Crystal	Space group	System	Method	Remark	Result	measured
2H-TaSe2	P63/mmc	I substituting for Se, 1 in 16	r2SCAN+D3(BJ)	doubtful: the cells may differ in a second way, such as a distortion that only some of them made, so their differences needn't come from the stated change	density of states within about 0.4 eV of the Fermi level 0.486 states/eV per atom	-
Ti3Se4	#12	(010) face, 3.5 Å thick	r²SCAN	-	surface energy 0.50 J/m²	-
Ag2Cu3In	#8	(010) face, 4.6 Å thick	PBEsol	-	mean distance to the nearest neighbour 2.532 Å; distance between the film's outermost nuclei 4.122 Å; shortest distance between two atoms 2.414 Å	-
Cs3Li2Br5	#44	neutral missing Cs atom (VCs) (site 2 of 2), 30-atom simulation cell	BLYP	doubtful: the moment doesn't fit the electron count, so bands are partly filled on this k-mesh	net spin moment of the cell 0.668 μB; largest spin moment on one atom 0.086 μB	-
PtTe2	#186	two-dimensional (2D) nanosheet, N = 3 layers	r2SCAN+D3(BJ)	-	cleavage energy 0.51 J/m²	-
CaSc2Zn9	C2/m	(100) surface, 12.8 Å film	r2SCAN+D3(BJ)	-	work function 3.93 eV	-
Ti2Fe2Co7Au	#1	intermediate pair configuration	PBEsol	doubtful	density of states within about 0.4 eV of the Fermi level 1.139 states/eV per atom; spin polarisation near the Fermi level -55.16 %; net spin moment of the cell 26.23 μB; largest spin moment on one atom 2.817 μB; interaction energy of the pair (negative for attraction) -0.530 eV	-
In2AlNAs2	#156	(11-20) face, 3.9 Å thick	r2SCAN+D3(BJ)-ATM	-	electron affinity 3.66 eV	-
KLiPdCl6	#149	neutral interstitial Cl (Cl_i), 27-atom host supercell, chemical potentials taken from the elemental phases	PBEsol	-	formation energy 0.66 eV	-
Ti2Ru3Sb2	#160	(11-20) face, 10.9 Å thick	PBEsol	-	work function 4.12 eV	-
Sr2Pt4Zn3In	#115	-	PBEsol	-	density of states within about 0.4 eV of the Fermi level 0.343 states/eV per atom	-
As3Se2SCl3	R3	-	LDA	-	computed band gap 1.05 eV	-
ZnVO3	#63	(010) face, 20.3 Å thick	PBEsol	-	surface energy 0.75 J/m²	-
Sc2ZnGa	Fm-3m	(110) surface, 7.0 Å film	WC	-	work function 3.46 eV	-
ZrTi3Se8	-	neutral Ti vacancy in a sheet, 36-atom cell	r²SCAN	-	height between the outermost atoms 3.300 Å; mean outward shift of the defect site's first shell of neighbours 0.057 Å; largest shift of a host atom 0.226 Å	-
B8 BaO	-	(10-10) face, 16.2 Å thick	HISS	-	computed band gap 2.19 eV	bulk BaO (Fm-3m): band gap 4.2 eV (single crystal)